In-Ga-O in the amorphous phase (In:Ga at. ratio 1:5), O atom (bonded to 1 In and 2 Ga; 3.96 Å from the defect) at an O vacancy holding two H (charge +2; as one H on metal and a hydroxyl; the missing O was bonded to 1 In and 2 Ga; nearest metals Ga at 1.8 Å, Ga at 1.9 Å, In at 2.3 Å, Ga at 3.1 Å and Ga at 3.3 Å)
functional: DFT-r2SCAN
remark: such values missed their lab check; a learned potential made the glass
C_Q (e²qQ/h) of ¹⁷O: 4.47 MHz
ηQ: 0.52